1. Mg3CdCo2Te6 (Pm): PBE electronic DOS in a window of about ±0.4 eV centered on the Fermi energy 0.450 states/eV per atom, spin polarization P close to the Fermi level -41.07 %, maximum site-projected spin moment 2.125 μB
2. NbWReS6, sheet: r2SCAN cell parameter a 3.203 Å, b lattice parameter 16.64 Å, average nearest-neighbor distance 2.404 Å, thickness between the outermost atoms 3.186 Å, shortest S nearest-neighbour distance 2.379 Å, maximum distance from S to its first-shell neighbors 2.454 Å